First-principles data

Calculations on Pd2Sn3 (#194) with r2SCAN yield an enthalpy of formation of -0.40 eV/atom.
Calculations on the (110) surface of MgB2O4 (C2/c) with r2SCAN yield a surface formation energy of 0.70 J/m2.
Calculations on CaMgNi4 (F-43m) with r2SCAN yield a net spin moment of 0.23 μB per atom.
Calculations on MgAl2Te2S2 (#166) with HSE06 yield a calculated bandgap energy of 3.06 eV.
With r2SCAN, we obtain for LiCu2PS4(1 0 1) surface (#121) (remark: may be polar) a surface formation energy of 0.59 J/m2.
Calculations on MgCl6 (#2) with r2SCAN yield an enthalpy of formation of -0.93 eV/atom.
With derived from the RPA on the volume (on r2SCAN's orbitals), we obtain for Th3Pd2Ge4 (#12) a RPA partial density of Th of 5.97 g/cm3.
Calculations on GeO (P212121) with HSE06 yield a calculated bandgap energy of 1.64 eV.
With HSE06, we obtain for TeCl (C2/m) a calculated smallest direct band-gap energy Eg,dir of 1.58 eV.
Calculations on La3Ge (P42/n) with PBEsol yield a B0 of 45 GPa.
With r2SCAN+rVV10, we obtain for LiAlSnS4 (#82) a net spin moment of 0.00 μB per atom.
With HSE06, we obtain for Mg3NF3 (#221) a calculated smallest direct band-gap energy Eg,dir of 5.36 eV.
With r2SCAN, we obtain for MgIn8 (#139) a volume per atom of 25.4 Å³ per atom.
With r2SCAN, we obtain for calcium pyroniobate (#4) a B0 of 124 GPa.
Calculations on the (10-11) surface of BaMn2F6 (P-31m) with r2SCAN+U yield an ionization energy of 5.48 eV.
With HSE06, we obtain for Sr2ScSbO6 (P21/c) a calculated bandgap energy of 5.71 eV.
Calculations on potassium hexafluorohafnate (#225) with r2SCAN yield a volume per atom of 17.1 Å³ per atom.
With r2SCAN, we obtain for Fe13Ge3 (#221) a B0 of 148 GPa.
Calculations on LaIn5 (#65) with r2SCAN yield an enthalpy of formation of -0.36 eV/atom.
With r2SCAN+rVV10, we obtain for AgGaTeS (I212121) a calculated bandgap energy of 1.06 eV.
Calculations on Sc4SeS3 (#65) with r2SCAN yield a net spin moment of 0.00 μB per atom.
With r2SCAN, we obtain for lutetium stannate(1 1 1) surface (#227) (remark: may be polar) a surface formation energy of 1.56 J/m2.
With r2SCAN, we obtain for BaHBr (P4/nmm) a G of 18 GPa and an elastic modulus of 45 GPa.
With r2SCAN, we obtain for Y2Ir2Si(0 0 1) surface (#71) an electron work function of 2.48 eV.
With HSE06, we obtain for Li4Fe3AlO8 (P-4m2) a highest magnetic moment on any atom of 3.99 μB, a saturation magnetisation μ_0M_s of 0.00 T and an E(lowest non-FM order) − E(FM) of -171 meV per magnetic atom.
With r2SCAN, we obtain for Ca3NbO6 (#148) a G of 38.1 GPa and an elastic modulus of 102 GPa.
With r2SCAN, we obtain for NaMgBO3 (#15) a calculated bandgap energy of 4.60 eV.
With r2SCAN, we obtain for perovskite barium stannate an enthalpy of formation of -2.46 eV/atom.
With r2SCAN, we obtain for Pd6Au5Ge(1 0 0) surface (#71) a surface formation energy of 1.24 J/m2.
Calculations on Sc6Ga2N (#225) with r2SCAN yield a volume per atom of 18.8 Å³ per atom.
Experiment gives FeSi2 (Cmce) a band gap of 0.87 eV (β, pseudo-direct, approximate). Calculations on FeSi2 (Cmce) with HSEsol yield a calculated bandgap energy of 1.64 eV.
Calculations on Gd2Fe2CP2 (#12) with r2SCAN yield a net spin moment of 0.00 μB per atom.